DFT (r2SCAN) gives a substitutional arsenic impurity at the sulfur site (AsS) in a sheet of tungsten(IV) sulfide (1 of 24 replaced) (remark: doubtful) a WF of 5.94 eV.

r²SCAN+rVV10 predicts that a neutral boron-on-ruthenium antisite (BRu) in ruthenium diboride (space group Pmmn, orthorhombic) (24-site supercell, μ_Ru at the Ru-rich limit) (remark: doubtful: it includes the strain energy of another functional's geometry) has an E_form of 4.90 eV.

vdW-DF-cx gives a (110)-oriented B2 FeCo surface (space group Pm-3m, cubic) (9.9 Å thick film) a DOS near EF (about ±0.2 eV) of 0.693 states/eV per atom, a spin polarization ratio near the Fermi energy of -58.88 % and a largest local spin magnetic moment μ_spin of 2.818 μ_B.

DFT-PBEsol gives the (0001) surface of α-quartz GeO2 (space group P3121) (7.6 Å film) a mean nearest-neighbor separation of 1.758 angstrom, a distance between the top and bottom atomic planes of the slab of 5.557 angstrom and a closest atom–atom distance of 1.728 angstrom.